First-principles data

Formula & Symmetry & Case & Functional & Remark & Result \\
\hline
Sr9Al8SnSi18 & P1 & middle pair & HSE & - & DOS within ~0.4 eV of E_F 0.154 states/eV per atom \\
molybdenum mononitride & P6_3/mmc & - & r²SCAN & - & DOS within ~0.4 eV of E_F 0.388 states/eV per atom \\
CaMgGa2 & P4/mmm & - & GGA-PBEsol & - & DOS within ~0.4 eV of E_F 0.333 states/eV per atom \\
YScPd & P31m & In substituting for Sc, 1 in 9 & r²SCAN+SOC & - & DOS within ~0.4 eV of E_F 0.909 states/eV per atom \\
Y2CdGe2 & P4/mbm & Ga-on-Ge substitution, 1 out of 12 & r²SCAN+SOC & - & DOS within ~0.4 eV of E_F 0.309 states/eV per atom \\
RuCuAl6 & P2/m & neutral Cu antisite on the Ru site, 32-atom simulation cell & N12 & - & DOS within ~0.4 eV of E_F 0.407 states/eV per atom \\
Sr2AuZn4Ge3 & C222 & K-on-Sr substitution, 1 out of 6 & r²SCAN & - & DOS within ~0.4 eV of E_F 0.296 states/eV per atom \\
Ta7Mo & Pmmm & vanadium-on-Ta substitution (site 4 of 5), 1 out of 28 & HISS & - & DOS within ~0.4 eV of E_F 0.877 states/eV per atom \\
MoNiP & Pnma & V substituting for Mo, 1 in 8 & GGA-PBEsol & - & DOS within ~0.4 eV of E_F 0.761 states/eV per atom; spin polarisation of the electronic states near the Fermi level 2.10 %; total magnetic moment per cell 0.768 Bohr magnetons; largest single-site spin moment (m_max) 0.476 Bohr magnetons \\
Sn5Ge8C & Cm & neutral Ge-on-Sn antisite (site 1 of 5), 42-atom cell & GGA-PBEsol & - & DOS within ~0.4 eV of E_F 0.132 states/eV per atom \\
Co2Pt & P-3m1 & Cu substituting for Pt, 25% Cu & LDA & - & DOS within ~0.4 eV of E_F 1.032 states/eV per atom; spin polarisation of the electronic states near the Fermi level -50.49 %; total magnetic moment per cell 13.82 Bohr magnetons; largest single-site spin moment (m_max) 1.702 Bohr magnetons \\
CaZn4Si3 & P4/mmm & neutral Ca-site vacancy, 32-atom simulation cell & BEEF-vdW & - & DOS within ~0.4 eV of E_F 0.224 states/eV per atom \\
Sr5Ga5Bi & P-6m2 & - & r²SCAN+SOC & - & DOS within ~0.4 eV of E_F 0.257 states/eV per atom \\
Co2HfSi2 & I4/mmm & Ge substituting for Co, 1 in 10 & GGA-PBEsol & - & DOS within ~0.4 eV of E_F 0.554 states/eV per atom \\
FeNi2W & P4/mmm & - & vdW-DF2 & - & DOS within ~0.4 eV of E_F 0.763 states/eV per atom \\
Hf3TiN & Amm2 & - & HSE & - & DOS within ~0.4 eV of E_F 0.387 states/eV per atom \\
BaCaGa2Si2 & P6_3/mmc & - & r²SCAN+SOC & - & DOS within ~0.4 eV of E_F 0.367 states/eV per atom \\
TaPdCu4 & F-43m & Hf-on-Ta substitution, 1 out of 4 & r²SCAN+D3(BJ) & doubtful: the average over energy may be far from the value at the Fermi level itself, and can even change the other way & DOS within ~0.4 eV of E_F 0.445 states/eV per atom \\
TaVPd6 & P4/mmm & Zr substituting for Ta, 1 in 4 & r²SCAN & - & DOS within ~0.4 eV of E_F 0.368 states/eV per atom; total magnetic moment per cell 8.116 Bohr magnetons; largest single-site spin moment (m_max) 2.155 Bohr magnetons \\
Sn3Ge5 & P-43m & - & SCAN & - & DOS within ~0.4 eV of E_F 0.068 states/eV per atom \\
WMo5Ir4Pt2 & Pmm2 & neutral W antisite on the Pt site (site 1 of 2), 48-atom simulation cell & r²SCAN & - & DOS within ~0.4 eV of E_F 0.646 states/eV per atom \\
MgZr3Pd12 & P4/mmm & - & r²SCAN+SOC & - & DOS within ~0.4 eV of E_F 0.346 states/eV per atom \\
Mg2ZnGa9 & P4/mmm & Cd-on-Mg substitution, 1 out of 4 & r²SCAN & - & DOS within ~0.4 eV of E_F 0.334 states/eV per atom \\
Cr3Ge & Pm-3n & Pb substituting for Cr, 1 in 24 & AM05 & - & DOS within ~0.4 eV of E_F 0.850 states/eV per atom \\